When an isolated Au adatom on Au(111) biaxially compressed by 3% is calculated with r²SCAN+rVV10, the distance to the nearest Au atom (at its lowest site) is 2.70 Å, the height above the clean surface's outermost atom (at its lowest site) is 2.05 Å, the Bader charge (at its lowest site) is -0.05 e, the magnitude of its Hirshfeld spin moment (at its lowest site) is 0.00 μB and the energy in the hcp hollow less that in the fcc hollow is 0.009 eV.
We ran r²SCAN+rVV10 on a single Ru adatom on one layer of pseudomorphic Au on W(110) (remark: the added element's arrangement is assumed) and found that its distance to the nearest Au atom (at its lowest site) is 2.61 Å, its height above the clean surface's outermost atom (at its lowest site) is 1.88 Å, its Bader charge (at its lowest site) is 0.35 e and its magnitude of its Hirshfeld spin moment (at its lowest site) is 2.72 μB.